First-principles data

lime (calcia), (210) face, a half layer of CaO termination above CaO, from the bulk band edges by r²SCAN -> ionization potential 4.38 eV
CaSnO3 (space group Pnma), O vacancy, site 8d at 0.2 0.55 0.7 by r2SCAN with HSE06 band edges -> transition level ε(2+/+) measured from the VBM 2.86 eV, transition level ε(2+/+) measured down from the CBM 1.32 eV, transition level ε(+/0) measured from the VBM 2.99 eV, donor ionization energy (+/0) 1.20 eV
Cu2ZnGe0.375Sn0.625S4 (space group I-42m), randomly mixed alloy by HSE06 -> band gap to the lowest conduction band at (0.5, 0.5, 0) on the Brillouin zone boundary 1.66 eV
rutile GeO2 (space group P42/mnm), Sb on Ge's site next to a vacancy of Ge by PBE0 (remark: the host may rearrange around Sb_Ge–v_Ge(0); the host may rearrange around v_Ge(-1); v_Ge can rearrange into a lower defect) -> complex binding energy (energy released on pairing) for (Sb_Ge-V_Ge)⁰ from Sb_Ge⁺ + V_Ge⁻ 1.09 eV
CaZn3(CO3)4 (space group R32), (11-23) surface, ending in O over 2 O, O and Ca, from the bulk band edges by HSE06 -> ionization potential 7.68 eV
bixbyite scandium(III) oxide, Li diffusing interstitially, q=+1 by CCSD(T) embedded in RPA+ (remark: this method missed its lab check) -> barrier to long-range migration in 3D 0.52 eV
TaW7 (space group P4/mmm), dilute Ba impurity by r²SCAN (remark: it replaces Ta; with a chemical potential of -0.45 eV for the replaced atom) -> solution energy relative to the elemental solute 7.23 eV
Li7Sn2 (space group Cmmm), (110) surface, ending in half a plane of Li over 2 Li by r²SCAN -> surface energy γ 0.55 J/m^2